## Li2PtC2 (P-3m1)
HSE results
cell volume per atom: 13.4 Å³/atom